Simulation summary

Q: What does HSE06+D3 give for V2Pd3S8 (#164)?
A: The calculated band gap is 2.08 eV.